Relaxed structures from a DFT study of these cases:
- the etch step (*Si)2(*SiH)SiBr + Br2(g) → (*Si)(*SiH)SiBr2 + *SiBr (Br2 breaking the Si-Si back bond) on Si(100)-(2×1), with one H on each dimer atom
- the etch step Br2(g) → Br (held as an anion, near the surface but with no covalent bond to it) + Br (on a further Si and a further Si), with the surface's Si-Si parted (the first reaction of Br2 near the Si-Si back bond of (*Si)2(*SiH)SiBr) on Si(100)-(2×1), with one H on each dimer atom

They can include metastable forms, forms that only their symmetry keeps from distorting, and reference structures, such as a clean host or a free molecule. Many lattices were held, and may come from another functional. Learned potentials proposed many of the starting structures, and made any amorphous part.

A slab (3 Br, 23 H and 56 Si atoms), relaxed in r2SCAN+rVV10 with the first 32 atoms held:
82
Lattice="10.8715 0 0 0 10.8715 0 0 0 25" pbc="T T F"
H 0.806 0.806 6.005
H 6.239 0.804 6
H 1.912 1.912 6.005
H 7.35 1.914 6
H 3.524 3.524 6.005
H 8.957 3.522 6
H 4.63 4.63 6.005
H 10.068 4.632 6
H 0.804 6.239 6
H 6.242 6.242 6.005
H 7.348 7.348 6.005
H 1.914 7.35 6
H 3.522 8.957 6
H 8.959 8.959 6.005
H 4.632 10.068 6
H 10.066 10.066 6.005
Si 0 0 6.928
Si 5.436 0 6.928
Si 2.718 2.718 6.928
Si 8.154 2.718 6.928
Si 0 5.436 6.928
Si 5.436 5.436 6.928
Si 2.718 8.154 6.928
Si 8.154 8.154 6.928
Si 4.077 1.359 8.287
Si 9.513 1.359 8.287
Si 1.359 4.077 8.287
Si 6.795 4.077 8.287
Si 4.077 6.795 8.287
Si 9.513 6.795 8.287
Si 1.359 9.513 8.287
Si 6.795 9.513 8.287
Si 8.131 0.022 9.643
Si 5.461 2.691 9.641
Si 10.849 2.742 9.643
Si 8.175 5.414 9.641
Si 2.695 5.459 9.64
Si 0.022 8.132 9.642
Si 5.414 8.177 9.643
Si 2.742 10.849 9.641
Si 1.361 1.359 10.914
Si 4.079 4.076 10.908
Si 6.798 6.798 10.917
Si 9.509 9.509 10.919
Si 6.794 1.354 11.084
Si 9.509 4.077 11.079
Si 1.359 6.796 11.077
Si 4.079 9.515 11.081
Si 0.001 0 12.227
Si 2.725 2.718 12.227
Si 5.439 5.429 12.222
Si 8.149 8.156 12.243
Si 8.152 2.715 12.479
Si 10.865 5.444 12.475
Si 2.72 8.154 12.476
Si 5.441 10.863 12.491
Si 9.585 1.278 13.715
Si 4.013 1.44 13.723
Si 1.427 4.006 13.706
Si 6.72 4.15 13.717
Si 4.165 6.727 13.707
Si 9.435 6.871 13.729
Si 6.869 9.431 13.747
Si 1.273 9.573 13.717
Si 2.185 0.526 14.885
Si 0.489 2.231 14.933
Si 4.935 3.228 14.946
Si 3.23 4.931 14.899
Si 7.648 5.932 14.94
Si 5.946 7.629 14.955
Si 10.36 8.661 14.952
Si 8.663 10.37 14.95
H 2.496 0.154 16.328
H 0.133 2.591 16.335
H 8.018 5.549 16.333
H 10.748 8.291 16.344
H 8.301 10.767 16.34
H 5.288 2.881 16.35
H 5.561 7.958 16.352
Br 2.635 5.536 16.981
Br 4.34 10.612 17.291
Br 6.202 10.079 18.615

A slab (3 Br, 23 H and 56 Si atoms), relaxed in r2SCAN+rVV10 with the first 32 atoms held:
82
Lattice="10.8715 0 0 0 10.8715 0 0 0 25" pbc="T T F"
H 0.806 0.806 6.005
H 6.239 0.804 6
H 1.912 1.912 6.005
H 7.35 1.914 6
H 3.524 3.524 6.005
H 8.957 3.522 6
H 4.63 4.63 6.005
H 10.068 4.632 6
H 0.804 6.239 6
H 6.242 6.242 6.005
H 7.348 7.348 6.005
H 1.914 7.35 6
H 3.522 8.957 6
H 8.959 8.959 6.005
H 4.632 10.068 6
H 10.066 10.066 6.005
Si 0 0 6.928
Si 5.436 0 6.928
Si 2.718 2.718 6.928
Si 8.154 2.718 6.928
Si 0 5.436 6.928
Si 5.436 5.436 6.928
Si 2.718 8.154 6.928
Si 8.154 8.154 6.928
Si 4.077 1.359 8.287
Si 9.513 1.359 8.287
Si 1.359 4.077 8.287
Si 6.795 4.077 8.287
Si 4.077 6.795 8.287
Si 9.513 6.795 8.287
Si 1.359 9.513 8.287
Si 6.795 9.513 8.287
Si 8.131 0.023 9.641
Si 5.459 2.693 9.642
Si 10.848 2.742 9.644
Si 8.178 5.412 9.641
Si 2.694 5.458 9.641
Si 0.022 8.129 9.64
Si 5.413 8.177 9.642
Si 2.74 10.853 9.642
Si 1.359 1.362 10.92
Si 4.074 4.073 10.913
Si 6.8 6.797 10.913
Si 9.512 9.511 10.912
Si 6.797 1.36 11.083
Si 9.51 4.076 11.083
Si 1.356 6.791 11.08
Si 4.076 9.517 11.079
Si 2.72 2.721 12.241
Si 5.444 5.426 12.218
Si 8.158 8.153 12.231
Si 0 10.867 12.226
Si 5.439 0 12.481
Si 8.156 2.715 12.488
Si 10.863 5.439 12.484
Si 2.71 8.159 12.47
Si 9.592 1.274 13.72
Si 4.004 1.431 13.727
Si 1.408 3.993 13.732
Si 6.724 4.157 13.726
Si 4.165 6.735 13.687
Si 9.434 6.874 13.73
Si 6.873 9.435 13.72
Si 1.277 9.584 13.719
Si 2.217 0.491 14.938
Si 4.936 3.222 14.941
Si 3.237 4.933 14.87
Si 7.643 5.949 14.944
Si 5.94 7.647 14.935
Si 8.662 10.36 14.942
Si 0.509 2.185 14.951
Si 10.367 8.658 14.95
H 2.593 0.103 16.329
H 0.131 2.53 16.348
H 8.001 5.579 16.339
H 5.54 8.026 16.321
H 10.75 8.287 16.343
H 8.281 10.74 16.333
H 5.27 2.888 16.355
Br 2.734 5.649 16.975
Br 10.798 5.021 17.96
Br 8.766 4.374 18.894

A slab (3 Br, 23 H and 56 Si atoms), relaxed in r2SCAN+rVV10 with the first 32 atoms held:
82
Lattice="10.8715 0 0 0 10.8715 0 0 0 25" pbc="T T F"
H 0.806 0.806 6.005
H 6.239 0.804 6
H 1.912 1.912 6.005
H 7.35 1.914 6
H 3.524 3.524 6.005
H 8.957 3.522 6
H 4.63 4.63 6.005
H 10.068 4.632 6
H 0.804 6.239 6
H 6.242 6.242 6.005
H 7.348 7.348 6.005
H 1.914 7.35 6
H 3.522 8.957 6
H 8.959 8.959 6.005
H 4.632 10.068 6
H 10.066 10.066 6.005
Si 0 0 6.928
Si 5.436 0 6.928
Si 2.718 2.718 6.928
Si 8.154 2.718 6.928
Si 0 5.436 6.928
Si 5.436 5.436 6.928
Si 2.718 8.154 6.928
Si 8.154 8.154 6.928
Si 4.077 1.359 8.287
Si 9.513 1.359 8.287
Si 1.359 4.077 8.287
Si 6.795 4.077 8.287
Si 4.077 6.795 8.287
Si 9.513 6.795 8.287
Si 1.359 9.513 8.287
Si 6.795 9.513 8.287
Si 8.13 0.027 9.629
Si 0.014 2.72 9.622
Si 5.447 2.703 9.649
Si 8.128 5.436 9.61
Si 2.709 5.456 9.647
Si 0.049 8.116 9.639
Si 5.396 8.177 9.649
Si 2.74 10.855 9.694
Si 9.475 4.053 10.928
Si 6.759 6.796 10.935
Si 9.543 9.526 10.868
Si 1.403 1.429 11.006
Si 4.098 4.108 10.954
Si 6.773 1.345 11.063
Si 1.387 6.777 11.099
Si 4.048 9.446 11.139
Si 8.138 8.205 12.153
Si 0.054 10.835 12.21
Si 5.471 5.4 12.324
Si 10.738 5.434 12.306
Si 8.229 2.684 12.367
Si 2.753 2.865 12.387
Si 5.388 0.006 12.468
Si 2.754 8.025 12.635
Si 9.581 1.224 13.636
Si 9.443 6.934 13.593
Si 1.101 4.03 13.711
Si 6.926 4.126 13.659
Si 6.858 9.452 13.65
Si 4.036 1.472 13.785
Si 1.318 9.578 13.75
Si 4.251 6.55 13.991
Si 0.409 2.149 14.94
Si 7.787 5.957 14.897
Si 6.081 7.664 14.946
Si 10.334 8.686 14.887
Si 8.625 10.367 14.884
Si 2.202 0.532 14.969
Si 5.463 2.916 14.99
Br 1.237 5.79 15.234
Si 4.259 4.737 15.819
H 6.119 2.227 16.139
H 8.292 5.58 16.245
H 10.786 2.51 16.295
H 5.807 8.177 16.313
H 10.629 8.258 16.286
H 8.248 10.776 16.268
H 2.534 0.15 16.37
Br 2.771 3.494 17.041
Br 5.367 5.594 17.582

A slab (3 Br, 23 H and 56 Si atoms), relaxed in r2SCAN+rVV10 with the first 32 atoms held:
82
Lattice="10.8715 0 0 0 10.8715 0 0 0 27.5" pbc="T T F"
H 0.806 0.806 6.005
H 6.239 0.804 6
H 1.912 1.912 6.005
H 7.35 1.914 6
H 3.524 3.524 6.005
H 8.957 3.522 6
H 4.63 4.63 6.005
H 10.068 4.632 6
H 0.804 6.239 6
H 6.242 6.242 6.005
H 7.348 7.348 6.005
H 1.914 7.35 6
H 3.522 8.957 6
H 8.959 8.959 6.005
H 4.632 10.068 6
H 10.066 10.066 6.005
Si 0 0 6.928
Si 5.436 0 6.928
Si 2.718 2.718 6.928
Si 8.154 2.718 6.928
Si 0 5.436 6.928
Si 5.436 5.436 6.928
Si 2.718 8.154 6.928
Si 8.154 8.154 6.928
Si 4.077 1.359 8.287
Si 9.513 1.359 8.287
Si 1.359 4.077 8.287
Si 6.795 4.077 8.287
Si 4.077 6.795 8.287
Si 9.513 6.795 8.287
Si 1.359 9.513 8.287
Si 6.795 9.513 8.287
Si 8.132 0.023 9.642
Si 5.463 2.692 9.641
Si 10.848 2.741 9.643
Si 8.176 5.411 9.642
Si 2.694 5.459 9.64
Si 0.021 8.133 9.642
Si 5.411 8.177 9.642
Si 2.739 10.85 9.641
Si 1.355 1.357 10.917
Si 4.077 4.074 10.906
Si 6.794 6.793 10.914
Si 9.513 9.516 10.918
Si 6.802 1.361 11.084
Si 9.509 4.074 11.083
Si 1.356 6.794 11.076
Si 4.076 9.516 11.08
Si 10.867 0.004 12.24
Si 2.725 2.714 12.222
Si 5.432 5.43 12.224
Si 8.153 8.151 12.228
Si 5.44 0.001 12.478
Si 8.161 2.714 12.494
Si 10.87 5.434 12.477
Si 2.707 8.16 12.473
Si 9.595 1.285 13.748
Si 4.006 1.433 13.717
Si 1.427 3.988 13.706
Si 6.709 4.144 13.718
Si 4.146 6.726 13.703
Si 9.448 6.876 13.72
Si 6.875 9.439 13.717
Si 1.279 9.588 13.726
Si 2.224 0.499 14.937
Si 4.927 3.219 14.945
Si 3.222 4.924 14.898
Si 7.623 5.963 14.89
Si 5.919 7.662 14.931
Si 0.53 2.204 14.953
Si 10.364 8.662 14.953
Si 8.656 10.361 14.952
H 2.611 0.121 16.327
H 5.275 2.864 16.349
H 7.982 5.631 16.331
H 5.549 8.018 16.33
H 10.74 8.275 16.343
H 8.258 10.722 16.341
H 0.215 2.592 16.352
Br 2.61 5.526 16.976
Br 8.459 3.774 17.275
Br 9.056 1.901 18.553

A slab (3 Br, 23 H and 56 Si atoms), relaxed in r2SCAN+rVV10 with the first 32 atoms held:
82
Lattice="10.8715 0 0 0 10.8715 0 0 0 27.5" pbc="T T F"
H 0.806 0.806 6.005
H 6.239 0.804 6
H 1.912 1.912 6.005
H 7.35 1.914 6
H 3.524 3.524 6.005
H 8.957 3.522 6
H 4.63 4.63 6.005
H 10.068 4.632 6
H 0.804 6.239 6
H 6.242 6.242 6.005
H 7.348 7.348 6.005
H 1.914 7.35 6
H 3.522 8.957 6
H 8.959 8.959 6.005
H 4.632 10.068 6
H 10.066 10.066 6.005
Si 0 0 6.928
Si 5.436 0 6.928
Si 2.718 2.718 6.928
Si 8.154 2.718 6.928
Si 0 5.436 6.928
Si 5.436 5.436 6.928
Si 2.718 8.154 6.928
Si 8.154 8.154 6.928
Si 4.077 1.359 8.287
Si 9.513 1.359 8.287
Si 1.359 4.077 8.287
Si 6.795 4.077 8.287
Si 4.077 6.795 8.287
Si 9.513 6.795 8.287
Si 1.359 9.513 8.287
Si 6.795 9.513 8.287
Si 8.134 0.018 9.625
Si 5.46 2.701 9.641
Si 10.839 2.748 9.636
Si 8.175 5.41 9.639
Si 0.022 8.131 9.644
Si 5.41 8.172 9.64
Si 2.737 10.85 9.64
Si 2.709 5.457 9.664
Si 1.35 1.37 10.898
Si 6.814 6.807 10.913
Si 9.522 9.534 10.907
Si 6.784 1.337 11.049
Si 4.119 4.086 10.956
Si 9.491 4.069 11.083
Si 1.344 6.787 11.092
Si 4.07 9.503 11.071
Si 0.002 0.019 12.233
Si 2.701 2.731 12.21
Si 8.141 8.198 12.209
Si 5.503 5.471 12.295
Si 5.418 0.006 12.458
Si 8.167 2.643 12.457
Si 10.838 5.425 12.491
Si 2.714 8.149 12.479
Si 3.924 1.385 13.677
Si 6.623 3.921 13.701
Si 1.4 3.984 13.709
Si 4.151 6.721 13.738
Si 9.456 6.96 13.681
Si 6.866 9.48 13.704
Si 1.295 9.606 13.705
Si 9.596 1.268 13.763
Si 4.805 3.123 14.936
Si 3.193 4.91 14.907
Si 10.395 8.705 14.915
Si 2.183 0.496 14.951
Si 0.503 2.217 14.981
Si 5.837 7.791 14.977
Si 8.651 10.363 14.975
Si 7.837 6.554 15.318
Br 7.875 4.25 15.823
H 2.612 0.113 16.325
H 5.204 2.752 16.32
H 5.376 8.27 16.309
H 10.766 8.264 16.288
H 0.152 2.625 16.365
H 8.253 10.693 16.367
H 8.353 7.013 16.638
Br 2.611 5.503 16.984
Br 8.552 2.195 17.737

A slab (3 Br, 23 H and 56 Si atoms), relaxed in r2SCAN+rVV10 with the first 32 atoms held:
82
Lattice="10.8715 0 0 0 10.8715 0 0 0 27.5" pbc="T T F"
H 0.806 0.806 6.005
H 6.239 0.804 6
H 1.912 1.912 6.005
H 7.35 1.914 6
H 3.524 3.524 6.005
H 8.957 3.522 6
H 4.63 4.63 6.005
H 10.068 4.632 6
H 0.804 6.239 6
H 6.242 6.242 6.005
H 7.348 7.348 6.005
H 1.914 7.35 6
H 3.522 8.957 6
H 8.959 8.959 6.005
H 4.632 10.068 6
H 10.066 10.066 6.005
Si 0 0 6.928
Si 5.436 0 6.928
Si 2.718 2.718 6.928
Si 8.154 2.718 6.928
Si 0 5.436 6.928
Si 5.436 5.436 6.928
Si 2.718 8.154 6.928
Si 8.154 8.154 6.928
Si 4.077 1.359 8.287
Si 9.513 1.359 8.287
Si 1.359 4.077 8.287
Si 6.795 4.077 8.287
Si 4.077 6.795 8.287
Si 9.513 6.795 8.287
Si 1.359 9.513 8.287
Si 6.795 9.513 8.287
Si 8.129 0.023 9.642
Si 5.459 2.693 9.641
Si 10.851 2.741 9.642
Si 8.177 5.412 9.641
Si 2.695 5.458 9.642
Si 0.022 8.131 9.64
Si 5.412 8.178 9.642
Si 2.741 10.85 9.642
Si 1.361 1.36 10.918
Si 4.075 4.072 10.913
Si 6.797 6.798 10.912
Si 9.512 9.513 10.913
Si 6.791 1.355 11.083
Si 9.512 4.075 11.079
Si 1.358 6.796 11.077
Si 4.077 9.515 11.081
Si 2.727 2.712 12.238
Si 5.442 5.43 12.219
Si 8.156 8.153 12.231
Si -0.001 10.87 12.227
Si 8.156 2.711 12.477
Si -0.001 5.438 12.476
Si 2.708 8.165 12.476
Si 5.431 10.87 12.49
Si 9.588 1.278 13.717
Si 3.998 1.427 13.743
Si 1.423 3.996 13.714
Si 6.72 4.144 13.711
Si 4.142 6.72 13.696
Si 9.444 6.874 13.721
Si 6.878 9.442 13.724
Si 1.277 9.595 13.725
Si 0.497 2.213 14.939
Si 4.941 3.219 14.942
Si 3.233 4.918 14.902
Si 7.665 5.919 14.931
Si 5.961 7.615 14.885
Si 10.368 8.659 14.948
Si 8.667 10.364 14.949
Si 2.194 0.511 14.953
H 0.115 2.598 16.328
H 5.307 2.892 16.347
H 8.012 5.561 16.337
H 5.574 7.917 16.326
H 10.747 8.279 16.339
H 8.29 10.751 16.338
H 2.522 0.14 16.355
Br 2.682 5.523 16.997
Br 5.154 9.762 17.287
Br 4.599 0.761 18.592

A slab (3 Br, 23 H and 56 Si atoms), relaxed in r2SCAN+rVV10 with the first 32 atoms held:
82
Lattice="10.8715 0 0 0 10.8715 0 0 0 27.5" pbc="T T F"
H 0.806 0.806 6.005
H 6.239 0.804 6
H 1.912 1.912 6.005
H 7.35 1.914 6
H 3.524 3.524 6.005
H 8.957 3.522 6
H 4.63 4.63 6.005
H 10.068 4.632 6
H 0.804 6.239 6
H 6.242 6.242 6.005
H 7.348 7.348 6.005
H 1.914 7.35 6
H 3.522 8.957 6
H 8.959 8.959 6.005
H 4.632 10.068 6
H 10.066 10.066 6.005
Si 0 0 6.928
Si 5.436 0 6.928
Si 2.718 2.718 6.928
Si 8.154 2.718 6.928
Si 0 5.436 6.928
Si 5.436 5.436 6.928
Si 2.718 8.154 6.928
Si 8.154 8.154 6.928
Si 4.077 1.359 8.287
Si 9.513 1.359 8.287
Si 1.359 4.077 8.287
Si 6.795 4.077 8.287
Si 4.077 6.795 8.287
Si 9.513 6.795 8.287
Si 1.359 9.513 8.287
Si 6.795 9.513 8.287
Si 8.129 0.024 9.641
Si 5.46 2.693 9.641
Si 10.85 2.742 9.643
Si 8.177 5.413 9.64
Si 2.695 5.457 9.642
Si 0.023 8.13 9.641
Si 5.412 8.179 9.641
Si 2.741 10.849 9.642
Si 1.363 1.36 10.917
Si 4.078 4.074 10.913
Si 6.796 6.798 10.91
Si 9.51 9.511 10.912
Si 6.794 1.358 11.083
Si 9.512 4.076 11.08
Si 1.358 6.792 11.079
Si 4.077 9.516 11.081
Si 10.865 0.005 12.224
Si 2.728 2.713 12.237
Si 5.438 5.436 12.219
Si 8.155 8.152 12.23
Si 8.153 2.718 12.48
Si 10.867 5.438 12.481
Si 2.718 8.153 12.474
Si 5.439 10.868 12.487
Si 9.585 1.282 13.721
Si 4.016 1.436 13.74
Si 1.428 3.996 13.715
Si 6.718 4.159 13.709
Si 4.161 6.726 13.708
Si 9.432 6.871 13.725
Si 6.873 9.431 13.724
Si 1.267 9.574 13.706
Si 2.189 0.508 14.902
Si 0.497 2.216 14.945
Si 3.23 4.929 14.907
Si 7.644 5.939 14.941
Si 5.943 7.644 14.946
Si 10.359 8.659 14.947
Si 8.658 10.365 14.944
Si 4.948 3.233 14.95
H 2.526 0.035 16.303
H 0.129 2.581 16.342
H 5.356 2.909 16.344
H 8.024 5.553 16.331
H 5.553 8.024 16.334
H 10.752 8.285 16.336
H 8.276 10.747 16.334
Br 2.619 5.551 16.975
Br 3.143 1.435 17.901
Br 3.945 2.767 19.64

A slab (3 Br, 23 H and 56 Si atoms), relaxed in r2SCAN+rVV10 with the first 32 atoms held:
82
Lattice="10.8715 0 0 0 10.8715 0 0 0 27.5" pbc="T T F"
H 0.806 0.806 6.005
H 6.239 0.804 6
H 1.912 1.912 6.005
H 7.35 1.914 6
H 3.524 3.524 6.005
H 8.957 3.522 6
H 4.63 4.63 6.005
H 10.068 4.632 6
H 0.804 6.239 6
H 6.242 6.242 6.005
H 7.348 7.348 6.005
H 1.914 7.35 6
H 3.522 8.957 6
H 8.959 8.959 6.005
H 4.632 10.068 6
H 10.066 10.066 6.005
Si 0 0 6.928
Si 5.436 0 6.928
Si 2.718 2.718 6.928
Si 8.154 2.718 6.928
Si 0 5.436 6.928
Si 5.436 5.436 6.928
Si 2.718 8.154 6.928
Si 8.154 8.154 6.928
Si 4.077 1.359 8.287
Si 9.513 1.359 8.287
Si 1.359 4.077 8.287
Si 6.795 4.077 8.287
Si 4.077 6.795 8.287
Si 9.513 6.795 8.287
Si 1.359 9.513 8.287
Si 6.795 9.513 8.287
Si 8.13 0.023 9.643
Si 5.459 2.693 9.642
Si 10.85 2.74 9.642
Si 8.177 5.412 9.638
Si 2.695 5.458 9.643
Si 0.022 8.131 9.642
Si 5.413 8.179 9.641
Si 2.741 10.85 9.641
Si 1.362 1.36 10.917
Si 4.076 4.074 10.914
Si 6.795 6.794 10.909
Si 9.51 9.511 10.915
Si 6.795 1.358 11.084
Si 9.51 4.075 11.077
Si 1.359 6.795 11.08
Si 4.08 9.519 11.079
Si 2.728 2.711 12.237
Si 5.439 5.433 12.222
Si 8.153 8.148 12.229
Si 0 10.87 12.228
Si 5.435 0.004 12.489
Si 8.151 2.722 12.482
Si 10.866 5.434 12.475
Si 2.718 8.162 12.471
Si 9.599 1.297 13.718
Si 4.006 1.435 13.745
Si 1.423 3.995 13.71
Si 6.717 4.157 13.721
Si 4.16 6.735 13.701
Si 9.432 6.861 13.721
Si 6.863 9.426 13.719
Si 1.289 9.594 13.717
Si 4.93 3.24 14.945
Si 3.226 4.936 14.887
Si 7.642 5.941 14.946
Si 5.94 7.642 14.95
Si 10.388 8.637 14.933
Si 8.688 10.34 14.883
Si 2.212 0.501 14.952
Si 0.515 2.21 14.951
H 2.572 0.108 16.343
H 0.127 2.592 16.339
H 8.014 5.56 16.339
H 5.547 8.018 16.336
H 10.742 8.283 16.337
H 8.369 10.702 16.33
H 5.269 2.951 16.362
Br 2.646 5.534 16.975
Br 6.538 0.294 17.275
Br 4.664 0.888 18.561
